First-principles data

monoclinic Se₂Sn₂V₃ (C2) by r²SCAN -> volume 19.6 Å³/atom